Computed values

When Hf2CSi (R-3m) (at 2 GPa) is calculated with PBE, the average volume per atom is 15 A^3/atom.
We ran PET-OMAD-S (machine-learned potential) on monoclinic Al3B3N4Sb2 (Cm) and found that its average volume per atom is 14 A^3/atom.
When cubic LaAuCdCu (F-43m) is calculated with PBEsol, the lattice parameter a is 6.958 Å, the ρ_calc is 10.09 g/cm3, the mean nearest-neighbour (NN) spacing is 3.013 Å, the distance from cadmium to the closest atom in its first coordination shell is 3.013 Å and the longest Cd–neighbour distance in the first coordination sphere is 3.013 Å.
We ran r²SCAN on monoclinic GeSi3O8 (C2/m) ((010) plane strained biaxially by -1%) and found that its lattice parameter a is 8.382 Å, its unit-cell edge length b is 5.484 Å, its c lattice constant is 4.202 Å, its ρ_calc is 4.898 g/cm3, its mean nearest-neighbour (NN) spacing is 1.776 Å and its distance from germanium to the closest atom in its first coordination shell is 1.857 Å.
We ran PET-MAD-S 1.6 (machine-learned potential) on MgCd2Zn3O6 (C222) (-0.5% biaxial strain in the (010) plane) and found that its average volume per atom is 13 A^3/atom.
When antiperovskite Ni3ZnC is calculated with WC, the mean density of states in a window of roughly ±0.2 eV centred on EF is 0.831 states/eV per atom.
When GdCoB4 (Pbam) is calculated with PBE+U, the average volume per atom is 10 A^3/atom.
When Sc3YAlN5 (R3m) is calculated with PBE, the elastic modulus C44 is 127.6 GPa, the ν_VRH is 0.228, the longitudinal sound speed in the polycrystalline material is 8.876 km/s, the speed of sound (shear waves, polycrystal) is 5.267 km/s and the Debye temperature (elastic) is 768.9 K.
When cubic ScPb2BiO6 (Fm-3m) is calculated with PBE, the average volume per atom is 15 A^3/atom.
When a freestanding sheet of BiSbTe3 (biaxial strain ε∥ = +1.5%) is calculated with HSE06@PBE, the calculated Eg^dir is 1.386 eV.
When tetragonal ZnSbBiS (P4/nmm) (at p = 3 GPa) is calculated with r²SCAN, the average volume per atom is 23 A^3/atom.
When orthorhombic sodium nickel orthophosphate (NaNiPO4) (Pnma) is calculated with r²SCAN, the magnetization M is 0.0 μ_B/atom.
We ran MACE-MPA-0 (machine-learned potential) on trigonal MgHgZnTe3 (P3m1) ((0001) plane strained biaxially by -3%) and found that its strain energy is 15.14 meV per atom and its average in-plane normal stress (+ tensile, − compressive) is -2.491 GPa.
When monoclinic In4SiO8 (C2/m) (at p = 1.5 GPa) is calculated with rev-vdW-DF2, the electron band mass is 0.22 mₑ.
We ran PET-MAD-S 1.6 (machine-learned potential) on orthorhombic Sn3SSe2 (Immm) and found that its average volume per atom is 27 A^3/atom.
We ran PBE on orthorhombic KLaTi2O6 (Pmm2) and found that its average volume per atom is 12 A^3/atom.
We ran LDA on rock-salt SrTe (Fm-3m) and found that its average volume per atom is 35 A^3/atom.
When orthorhombic barium dichloride (BaCl2) (Pnma) ((100) plane strained biaxially by -1.5%) is calculated with HSE06, the calculated Eg^dir is 6.158 eV.
When tetragonal YPaO4 (I4_1/amd) ((001) plane strained biaxially by +1.5%) is calculated with PBEsol, the lowest optical-branch frequency at the BZ center (negative for an imaginary mode) is 132.0 cm^-1, the average electronic part of the relative permittivity is 5.494, the isotropically averaged refractive index n(λ → ∞) is 2.344 and the optical anisotropy Δn (ne − no) is 0.030.
We ran PBE on Li3Cu (Pm-3m) and found that its mean density of states in a window of roughly ±0.2 eV centred on EF is 0.372 states/eV per atom, its arithmetic mean of the Voigt and Reuss shear moduli is 12.15 GPa, its E_Hill is 31.69 GPa, its elastic modulus C11 is 34.54 GPa, its elastic modulus C12 is 23.18 GPa and its elastic modulus C44 is 20.10 GPa.
We ran PBE on cubic Cs2TlBiBr6 (Fm-3m) ((001) plane strained biaxially by +1.5%) and found that its ρ_calc is 4.246 g/cm3, its mean nearest-neighbour (NN) spacing is 3.194 Å, its distance from cesium to the closest atom in its first coordination shell is 4.301 Å, its longest Cs–neighbour distance in the first coordination sphere is 4.340 Å and its strain perpendicular to the (001) plane is -0.397 %.
When monoclinic NbW3S7Se (Pm) (-2% uniaxial deformation along [100]) is calculated with PBEsol, the mean density of states in a window of roughly ±0.4 eV centred on EF is 0.235 states/eV per atom.
When wurtzite gallium monoarsenide is calculated with HSE06@PBE, the calculated band gap is 1.2 eV. Measurements on GaAs (phase not stated) find a band gap of 1.42 eV (298 K, direct, intrinsic).
We ran r²SCAN on cubic LiPt7 (Fm-3m) (-0.8% uniaxial deformation along [110]) and found that its mean density of states in a window of roughly ±0.2 eV centred on EF is 1.060 states/eV per atom, its strain energy is 0.774 meV per atom and its uniaxial stress (tension positive) is -2.143 GPa.
We ran HSE06 on scheelite-type yttrium vanadate (I4_1/a) and found that its calculated Eg^dir is 4.332 eV. Experiment gives YVO4 (I41/amd) a band gap of 3.5 eV.
When orthorhombic Pb3Zr2TiO9 (Amm2) is calculated with r2SCAN+rVV10, the hole effective mass (harmonic mean over directions) is 0.557 mₑ.
We ran WC on monoclinic Co2AgAl3 (Cm) (at p = 3 GPa) and found that its mean density of states in a window of roughly ±0.2 eV centred on EF is 0.540 states/eV per atom.
When hexagonal Ta2NbC3 (P-62c) is calculated with PBEsol, the ρ_calc is 11.41 g/cm3, the mean nearest-neighbour (NN) spacing is 2.153 Å, the lattice parameter a is 5.245 Å, the c lattice constant is 5.996 Å and the average distance from the C site to its 5 nearest neighbors is 2.176 Å.
We ran PBE+U on monoclinic GdAg6In6 (C2/m) and found that its average volume per atom is 22 A^3/atom.
When trigonal Ga5AlN6 (P3m1) (+1% uniaxial deformation along [11-20]) is calculated with GLLB-SC, the hole effective mass (harmonic mean over directions) is 0.578 mₑ.
When tetragonal zirconium silicon telluride (ZrSiTe) (P4/nmm) is calculated with LDA (remark: doubtful: it relaxed to a cell whose proportions differ from the given one's by over 8%), the arithmetic mean of the Voigt and Reuss shear moduli is 51.04 GPa, the E_Hill is 122.0 GPa, the elastic modulus C11 is 207.6 GPa, the elastic modulus C12 is 52.60 GPa, the elastic modulus C13 is 53.65 GPa and the elastic modulus C33 is 46.97 GPa.
When cubic Hg2AuBi (F-43m) is calculated with r²SCAN, the mean density of states in a window of roughly ±0.2 eV centred on EF is 0.521 states/eV per atom and the average Fermi velocity is 8.139 10⁵ m/s.